Simulation summary

## Ta2IrAl3 (space group P63/mmc), point defect Ir_Al[0], pure-element reservoirs, 36-atom supercell
DFT (PBEsol) results
formation enthalpy: -0.22 eV

## Li3AlGa2O6 (space group C2/m), neutral Ga-on-Li antisite (site 2 of 2), 36-atom cell, from the pure elements
PBEsol+D3 results
remark: doubtful: it includes the strain energy of another functional's geometry
formation enthalpy: 5.49 eV